{"compound": "AlGa4Au3Y2", "space_group": "C222, orthorhombic", "system": "Zr replacing Y, sublattice concentration 1/6", "method": "HSE06", "remark": "doubtful: it includes the strain energy of another functional's geometry", "substitution energy [eV]": 1.33}
{"compound": "SnWS2Se2", "space_group": "P-6m2, hexagonal", "method": "r2SCAN+SOC", "density of states within about 0.4 eV of the Fermi level [states/eV per atom]": 0.276}
{"compound": "Pb4Mg2S3Se3", "space_group": "P1, triclinic", "system": "Sb replacing S (site 2 of 3), sublattice concentration 1/6", "method": "GAM", "remark": "doubtful: it includes the strain energy of another functional's geometry", "substitution energy [eV]": 2.30}
{"compound": "CoGdSi3", "space_group": "I4mm, tetragonal", "system": "(100) face, slab thickness = 8.1 Å", "method": "CHGNet 0.3.0 (machine-learned potential)", "surface energy [J/m²]": 0.86}
{"compound": "Cr4ZrHf", "space_group": "F-43m, cubic", "system": "Mo replacing Cr, sublattice concentration 1/16", "method": "vdW-DF", "remark": "doubtful: it includes the strain energy of another functional's geometry", "substitution energy [eV]": -0.07}
{"compound": "Zr2Ti4C5", "space_group": "R-3m, rhombohedral", "system": "neutral native Ti interstitial, 33 atoms/cell", "method": "r2SCAN", "density of states within about 0.4 eV of the Fermi level [states/eV per atom]": 0.508}
{"compound": "Cu5Pt7", "space_group": "C2/m, monoclinic", "system": "(010) face, slab thickness = 12.1 Å", "method": "HSEsol", "work function [eV]": 5.03}
{"compound": "Rh2NbTa5", "space_group": "P-4m2, tetragonal", "method": "HSE12s", "density of states within about 0.4 eV of the Fermi level [states/eV per atom]": 0.494}
{"compound": "ZnAl2Ga2RuSc3", "space_group": "Amm2, orthorhombic", "method": "PBEsol", "longitudinal speed of sound in a polycrystal [km/s]": 5.701, "transverse speed of sound in a polycrystal [km/s]": 3.135, "elastic Debye temperature [K]": 403.4}
{"compound": "Ti6Ru5Ir", "space_group": "Immm", "system": "(001) surface, 19.4 Å film", "method": "r2SCAN", "mean distance to the nearest neighbour [Å]": 2.609, "distance between the film's outermost nuclei [Å]": 17.50, "shortest distance between two atoms [Å]": 2.482}
{"compound": "ZrNbGa", "space_group": "P4/nmm", "system": "(100) surface, 7.6 Å film", "method": "PBEsol", "surface energy [J/m²]": 2.27}
{"compound": "NiMnSrGe2", "space_group": "I-4m2, tetragonal", "method": "PBEsol", "volume [Å³ per atom]": 17.8}
{"compound": "SnSrBaO4", "space_group": "Cmcm, orthorhombic", "method": "PBEsol", "mean electron mass [electron masses]": 0.36}
{"compound": "SnCoTi", "space_group": "Pnma, orthorhombic", "system": "(100) face, slab thickness = 12.4 Å", "method": "HISS", "density of states within about 0.2 eV of the Fermi level [states/eV per atom]": 0.254}
{"compound": "PbCs2Cl6", "space_group": "P-3m1, trigonal", "system": "(10-10) face, slab thickness = 18.9 Å", "method": "N12", "ionization potential [eV]": 6.36}
{"compound": "Co2Nb", "space_group": "Fd-3m, cubic", "system": "Cr replacing Nb, sublattice concentration 1/8", "method": "AM05", "remark": "doubtful", "net spin moment of the cell [μB]": 6.118}
{"compound": "AuZn", "space_group": "P213", "system": "neutral H interstitial, 32-atom cell", "method": "vdW-DF3-opt1", "density of states within about 0.4 eV of the Fermi level [states/eV per atom]": 0.208}
{"compound": "ZrHfSSe3", "system": "two-dimensional (2D) nanosheet", "method": "HSE06", "computed widest gap near the Fermi level [eV]": 1.415, "computed gap between filled and empty levels [eV]": 1.415}
{"compound": "Al2GaIn3P6", "space_group": "Cm, monoclinic", "system": "neutral P-site vacancy (site 5 of 6), 36-atom supercell, elemental reference states", "method": "r2SCAN", "defect formation energy [eV]": 3.04}
{"compound": "CuAu-type IrNb", "system": "Cd replacing Ir, sublattice concentration 1/16", "method": "PBEsol", "density of states within about 0.4 eV of the Fermi level [states/eV per atom]": 0.763}
{"compound": "LiLuNiGe", "space_group": "F-43m", "system": "(110) surface, 8.7 Å film", "method": "PBEsol", "work function [eV]": 2.67}
{"compound": "ZrMgO3", "space_group": "R-3, rhombohedral", "system": "(11-20) face, slab thickness = 10.7 Å", "method": "rigid-ion Morse (force field)", "surface energy [J/m²]": 2.12}
{"compound": "InZn3ScO6", "space_group": "R3m, rhombohedral", "system": "neutral O-site vacancy (site 4 of 6), 33-atom supercell, elemental reference states", "method": "SevenNet-l3i5 (machine-learned potential)", "defect formation energy [eV]": 6.05}
{"compound": "Pd2B", "space_group": "Pnnm, orthorhombic", "system": "Zn replacing Pd, sublattice concentration 1/16", "method": "HSE06", "substitution energy [eV]": 1.24}
{"compound": "PtNa2S2", "space_group": "Immm, orthorhombic", "method": "r2SCAN+D3(BJ)-ATM", "energy of formation [eV per atom]": -1.08}
{"compound": "Ga4SeS3", "space_group": "P-6m2, hexagonal", "system": "Si replacing Ga (site 3 of 4), sublattice concentration 1/32", "method": "r2SCAN+D3(BJ)", "substitution energy [eV]": 1.98}
{"compound": "Al3RaBa2Si3H3", "space_group": "R3, rhombohedral", "method": "SCAN0", "remark": "doubtful: it includes the strain energy of another functional's geometry", "energy of mixing from RaAlSiH and BaAlSiH in the P3m1 structure [meV/atom]": 1.840}
{"compound": "InAg3Ca", "space_group": "I4mm, tetragonal", "system": "(100) face, slab thickness = 10.3 Å", "method": "r2SCAN+SOC", "work function [eV]": 3.62}
{"compound": "NbSrNO2", "space_group": "I4cm, tetragonal", "system": "(100) face, slab thickness = 8.3 Å", "method": "HSE06", "ionization potential [eV]": 5.69}
{"compound": "ZnBeS2", "space_group": "Pmn21, orthorhombic", "system": "(110) face, slab thickness = 9.7 Å", "method": "HSE06", "ionization potential [eV]": 6.19}
{"compound": "Sb2SSe2", "space_group": "R3m, rhombohedral", "system": "Br replacing S, sublattice concentration 1/7", "method": "SevenNet-l3i5 (machine-learned potential)", "remark": "doubtful: it includes the strain energy of another functional's geometry", "substitution energy [eV]": -0.86}
{"compound": "CeAl", "space_group": "Cmcm", "system": "(110) surface, 20.2 Å film", "method": "PBEsol", "mean distance to the nearest neighbour [Å]": 2.817, "distance between the film's outermost nuclei [Å]": 18.67, "shortest distance between two atoms [Å]": 2.595}